Simulation summary

Task: estimate the HSE06 result for alpha-ThSi2-type LaSi2 (I41/amd).
Answer: softest optical mode frequency at q = 0 (negative if unstable) 107.3 cm⁻¹

Task: estimate the HISS result for ScGa4AlP6 (P3m1, #156).
Answer: softest optical mode frequency at q = 0 (negative if unstable) 31.96 cm⁻¹

Q: What does PBEsol give for RbScHgBr6 (P312, #149)?
A: The softest optical mode frequency at q = 0 (negative if unstable) is 23.25 cm⁻¹, the mean electronic dielectric constant ε_∞ is 3.682, the long-wavelength refractive index n_∞ averaged over polarisation directions is 1.919 and the linear birefringence (e-ray index minus o-ray index) is -0.280.

Q: What does r2SCAN give for wurtzite-derived Mg2PN3 (-2% biaxial strain in the (100) plane)?
A: The softest optical mode frequency at q = 0 (negative if unstable) is 254.1 cm⁻¹, the lattice thermal conductivity at 300 K, averaged over x, y and z is 29.10 W/mK and the orientation-averaged phonon thermal conductivity at 300 K for isotopically pure material is 29.88 W/mK.

Q: What does HISS give for Ni2AuSi (P4/mmm)?
A: The softest optical mode frequency at q = 0 (negative if unstable) is -34.46 cm⁻¹.

Q: What does PBEsol give for CdCuOS (P4/nmm) (+1.5% biaxial strain in the (100) plane, other dimensions held)?
A: The softest optical mode frequency at q = 0 (negative if unstable) is 25.94 cm⁻¹.

Q: What does PET-OMAD-S (machine-learned potential) give for ZnO (R3m, #160)?
A: The softest optical mode frequency at q = 0 (negative if unstable) is 64.11 cm⁻¹.

Q: What does r2SCAN give for FeAlGe (P4/nmm, #129) (+2.25% shear strain between [110] and [001])?
A: The softest optical mode frequency at q = 0 (negative if unstable) is 154.7 cm⁻¹.

Task: estimate the HSE06 result for Hf2Ti2P (P-3m1, #164).
Answer: softest optical mode frequency at q = 0 (negative if unstable) 87.17 cm⁻¹

Task: estimate the CHGNet 0.3.0+D3(BJ) (machine-learned potential) result for MgCdS2 (P3m1, #156) (-3% uniaxial strain along [1-100], other dimensions held).
Answer: softest optical mode frequency at q = 0 (negative if unstable) 29.83 cm⁻¹

Q: What does r2SCAN give for Mg2BeZn3Te6 (P3m1, #156)?
A: The softest optical mode frequency at q = 0 (negative if unstable) is 24.28 cm⁻¹ and the basal-plane (⊥ c) lattice thermal conductivity at T = 300 K is 10.39 W/mK.

Q: What does MACE-MPA-0 (machine-learned potential) give for LaCuGe2Si (I4mm, #107)?
A: The softest optical mode frequency at q = 0 (negative if unstable) is 81.59 cm⁻¹.

Q: What does PBEsol give for TaCo2Al (Fm-3m, #225)?
A: The softest optical mode frequency at q = 0 (negative if unstable) is 197.5 cm⁻¹.

Task: estimate the r2SCAN result for Rb2PdOSe (Imm2, #44).
Answer: softest optical mode frequency at q = 0 (negative if unstable) 50.51 cm⁻¹ and long-wavelength refractive index n_∞ averaged over polarisation directions 2.227

Q: What does MEAM (force field) give for Pt3Cu2 (R-3m, #166)?
A: The softest optical mode frequency at q = 0 (negative if unstable) is 42.03 cm⁻¹.

Q: What does PBEsol give for TaNb3AsBi3 (Pmm2)?
A: The softest optical mode frequency at q = 0 (negative if unstable) is 41.88 cm⁻¹.